formula & system & functional & mean static dielectric constant at fixed strain & clamped static relative permittivity along a (long axis) & ε_22(0), electronic plus ionic, at fixed strain & ε_cc(0) at fixed strain, c being the polar axis \\
\hline
polar orthorhombic (Pca21) Hf0.5Zr0.5O2 with Al on 3.12% of the cation sites and F on 1.56% of the anion sites & σ = 0, single SQS configuration, Zr16Hf15AlO63F & r²SCAN+rVV10 & 22.8 & 19.5 & 24.5 & 24.3 \\